DFT results

We ran r²SCAN on the C11b MoSi2(110)/C11b MoSi2(110) interface containing 2.8 × 10¹⁴ N atoms/cm² (listed from the bottom up, close-packed rows parallel) (remark: an idealized interface) and found that its net Bader charge of the N normalized to interface area is -6.4 e/nm².